Ta3Mn5Co3Zn in #156 by DFT (r2SCAN) (remark: doubtful) => DOS within ~0.4 eV of EF 0.951 states/eV per atom, spin polarization around the Fermi energy -15.30 %, largest atomic spin magnetic moment 2.368 Bohr magnetons
In4GaP3As2 in Imm2 by PET-OMat-S (machine-learned potential) => softest optical mode frequency at q = 0 (negative if unstable) 47.43 cm⁻¹
CuAlF6 in P-3, -2.4% biaxial strain in the (0001) plane by DFT-PBEsol (remark: doubtful) => lattice constant a 4.777 Å, lattice parameter c 13.06 Å, density 3.949 g/cm3, mean nearest-neighbour distance 1.847 Å, minimum distance from Cu to its nearest neighbors 1.890 Å, distance from copper to the furthest atom in its first coordination sphere 1.907 Å
FeSn8 in #189 by hybrid DFT (HSE06) => calculated band gap 0.00 eV
ScMn2B6 in Immm, spins alternating (110) planes by DFT (LDA) => DOS within ~0.4 eV of EF 0.492 states/eV per atom, largest atomic spin magnetic moment 0.000 Bohr magnetons
KLiTlP in #160 by DFT-PBEsol => density 4.492 g/cm3, mean nearest-neighbour distance 2.799 Å, lattice constant a 4.241 Å, lattice parameter c 20.04 Å, average P-site bond length (3 nearest neighbors) 2.449 Å
U3Si2C2 in #139 by PBEsol+SOC => net magnetization 0.42 μB/atom
GaAl2Te3 in #12 by r2SCAN+D3(BJ) => mh* (harmonic average over directions) 0.477 m_e
MoMnFeZn in #216 by DFT-PBEsol => softest optical mode frequency at q = 0 (negative if unstable) 179.2 cm⁻¹
InAl3BSb5 in #160 by DFT (r2SCAN) => atomic volume 28.4 Å³/atom
Cs4ZnCdSb2H2 in #6, -0.5% uniaxial strain along [001] by DFT (r2SCAN) => CBM effective mass 0.40 m_e
Ti4CrN4 in I4/m by DFT-PBEsol => formation energy -1.63 eV per atom